At the rev-vdW-DF2 level, CH$_2$ on Al-terminated θ-CuAl$_2$(001) with 4.1 preadsorbed CH$_3$ per nm² (1.46 nm² cell) (remark: the surface itself rearranges) shows a d$_{min}$(C–Al), adsorbate C to surface Al of 1.98 Å and a d_C–H of the adsorbed species of 1.10 Å.